Compound & Case & Method & Remark & ¹⁷O C_Q [MHz] \\
\hline
a-InGaZnO$_{4}$ & O atom (bonded to 1 In and 2 Ga at 1.83 to 2.20 Å), defect-free quenched configuration #3 & r²SCAN with semicore states & such values missed their lab check; a learned potential made the glass & 4.85 \\